Calculated properties

1. Ga$_4$PtPd$_3$La$_2$ (space group P-4m2): DFT-r2SCAN minimum palladium–gallium bond distance d$_{min}$ 2.50 Å, minimum platinum–gallium bond distance d$_{min}$ 2.54 Å, minimum lanthanum–palladium bond distance d$_{min}$ 3.34 Å
2. CaPd3Bi2 (space group C2/m): DFT-r2SCAN minimum palladium–bismuth bond distance d$_{min}$ 2.70 Å, Pd–Pd nearest-neighbor distance 2.77 Å, minimum calcium–palladium bond distance d$_{min}$ 3.06 Å